Computed values

Within PBEsol+D3(BJ), Ga<sub>2</sub>Ag<sub>7</sub> [P-3m1, no. 164] ([0001] axis strained uniaxially by +2%) (remark: doubtful) is found to have an E<sub>strain</sub> of 2.051 meV atom⁻¹.
Sn<sub>3</sub>RuY<sub>3</sub>Ge<sub>2</sub> [P-62m, no. 189] ([1-100] axis strained uniaxially by +1.5%) was studied in PET-OMat-S (machine-learned potential), where its E<sub>strain</sub> equals 0.483 meV atom⁻¹ and its stress along the uniaxial loading direction (positive for tension) equals 0.412 GPa.
CI4 [I-42m] (-1.6% uniaxial strain along [110]) was studied in r²SCAN+D3(BJ), where its E<sub>strain</sub> equals 0.426 meV atom⁻¹ and its stress along the uniaxial loading direction (positive for tension) equals -0.195 GPa.
Within PET-OMat-S (machine-learned potential), Fe5Si [P-3m1] (-0.5% biaxial strain in the (0001) plane) is found to have an E<sub>strain</sub> of 0.703 meV atom⁻¹ and a ⟨σ<sub>∥</sub>⟩ (tension positive) of -2.040 GPa.
double perovskite NbLa<sub>2</sub>LiO<sub>6</sub> (+1% uniaxial deformation along [001], cell otherwise fixed) was studied in PET-MAD-S 1.6+D3(BJ) (machine-learned potential), where its E<sub>strain</sub> equals 0.736 meV atom⁻¹ and its stress along the uniaxial loading direction (positive for tension) equals 1.866 GPa.
Within PET-OMat-S (machine-learned potential), Sc2GeO5 [C2/c] (+2% uniaxial strain along [010], other dimensions held) is found to have an E<sub>strain</sub> of 3.688 meV atom⁻¹ and a stress along the uniaxial loading direction (positive for tension) of 4.452 GPa.
ordered CdS0.2Se0.2Te0.6 [Cm] (+3% biaxial strain in the (001) plane) was studied in DFT-PBEsol, where its E<sub>strain</sub> equals 7.204 meV atom⁻¹ and its ⟨σ<sub>∥</sub>⟩ (tension positive) equals 1.283 GPa.
Within rev-vdW-DF2, a 2D sheet of SnSeTe (biaxial strain ε<sub>∥</sub> = +1%) is found to have an E<sub>strain</sub> of 1.541 meV atom⁻¹ and an average in-plane stress (tensile positive) of 1.057 N/m.
Within MACE-MPA-0 (machine-learned potential), Ag<sub>3</sub>NiCo<sub>2</sub> [P3m1, no. 156] (+2% biaxial strain in (0001), no Poisson relaxation) is found to have an E<sub>strain</sub> of 10.78 meV atom⁻¹ and a ⟨σ<sub>∥</sub>⟩ (tension positive) of 5.481 GPa.
Al<sub>5</sub>Ni<sub>4</sub>Pt [P4/m, no. 83] ((001) in-plane biaxial strain of -2%) was studied in SevenNet-l3i5 (machine-learned potential), where its E<sub>strain</sub> equals 1.355 meV atom⁻¹ and its ⟨σ<sub>∥</sub>⟩ (tension positive) equals -0.713 GPa.
Within DFT-r2SCAN, Zr<sub>2</sub>Cu<sub>4</sub>Te<sub>5</sub>S [Cm, no. 8] ((001) in-plane biaxial strain of +3%) is found to have an E<sub>strain</sub> of 12.27 meV atom⁻¹ and a ⟨σ<sub>∥</sub>⟩ (tension positive) of 2.656 GPa.
ilmenite-type ZnSiO<sub>3</sub> [R-3, no. 148] (+3.6% uniaxial deformation along [0001], cell otherwise fixed) was studied in DFT-r2SCAN, where its E<sub>strain</sub> equals 10.49 meV atom⁻¹ and its stress along the uniaxial loading direction (positive for tension) equals 10.15 GPa.
Within SevenNet-l3i5 (machine-learned potential), Ag2GeS3 [Cmc21] (+2.4% biaxial strain in the (100) plane, other dimensions held) is found to have an E<sub>strain</sub> of 8.967 meV atom⁻¹ and a ⟨σ<sub>∥</sub>⟩ (tension positive) of 2.456 GPa.
BaNiCu2 [R3m] (-2% biaxial strain in the (0001) plane) was studied in MACE-MPA-0 (machine-learned potential), where its E<sub>strain</sub> equals 9.083 meV atom⁻¹ and its ⟨σ<sub>∥</sub>⟩ (tension positive) equals -3.465 GPa.
Within MACE-MPA-0 (machine-learned potential), CaNiF6 [R-3] (+2.4% biaxial strain in the (11-20) plane) is found to have an E<sub>strain</sub> of 2.211 meV atom⁻¹ and a ⟨σ<sub>∥</sub>⟩ (tension positive) of 1.032 GPa.
Mo<sub>2</sub>W<sub>3</sub>Ta<sub>3</sub> [Immm, no. 71] (+2.4% uniaxial deformation along [001], cell otherwise fixed) was studied in EAM (force field), where its E<sub>strain</sub> equals 11.35 meV atom⁻¹ and its stress along the uniaxial loading direction (positive for tension) equals 8.985 GPa.